DFT results

B4NPAs2 in P-4m2
functional: GGA-PBEsol
remark: doubtful: the gap is so narrow that the bands may be inverted
conduction-band effective mass: 0.29 m_e

ZnCuLaMg in #44
functional: PET-OMat-S (machine-learned potential)
cell volume per atom: 21.3 Å^3/atom

Ge₂CN₄ in #41, at the lattice parameters of Si₂CN₄
functional: HSE
calculated energy gap: 5.30 eV

SrCaMnSeO6 in I-4
functional: r²SCAN
remark: not the ground state
ΔE_f: -2.08 eV atom⁻¹

AgLuFr₂Br₆ in #225, under uniaxial strain of +1.5% in the [110] direction, other dimensions fixed
functional: GGA-PBEsol
min. optical phonon freq. at Γ (imag. as negative): 17.01 cm⁻¹
average ε_∞: 3.882
mean long-wavelength refractive index: 1.970

ordered In₀.₂Al₀.₈Sb₀.₂As₀.₈ in #160, biaxially strained by +1% in the (112̄0) plane
functional: PET-OMAD-S (machine-learned potential)
elastic strain energy: 1.808 meV atom⁻¹
average in-plane normal stress (+ tensile, − compressive): 1.165 GPa

ordered LiBa₀.₅Sr₀.₅Sb in #164, at the lattice parameters of Li₂BaCaSb₂
functional: r²SCAN
remark: without LO-TO splitting
highest Γ-point phonon frequency: 362 cm⁻¹

NbAlO₄ in #216
functional: GGA-PBEsol
cell volume per atom: 23.7 Å^3/atom

Ag2In in Cmcm, +1.5% biaxial strain in the (001) plane
functional: SevenNet-0 (machine-learned potential)
remark: without LO-TO splitting
highest Γ-point phonon frequency: 136 cm⁻¹

In3Pt2 in C2/m
functional: r²SCAN
unit-cell edge length a: 7.921 angstrom
lattice parameter b: 4.568 angstrom
length of lattice vector c: 5.561 angstrom
mass density: 12.12 g/cc
average distance from each atom to its closest neighbor: 2.730 angstrom
average nearest-neighbor distance around Pt (CN = 7): 2.798 angstrom

Li₄HF₃ in #221
functional: PET-MAD-S 1.6+D3(BJ) (machine-learned potential)
cell volume per atom: 7.8 Å^3/atom

trigonal BaSi2 in P-3m1, at 1 GPa
functional: TM
mean density of states in a window of roughly ±0.2 eV centred on E_F: 0.410 states/eV per atom
average Fermi velocity: 5.827 10⁵ m/s